First-principles data

Within HSE03, CsCl-type YAl is found to have a near-Fermi-level density of states (DOS, window half-width ≈ 0.4 eV) of 0.351 states/eV per atom.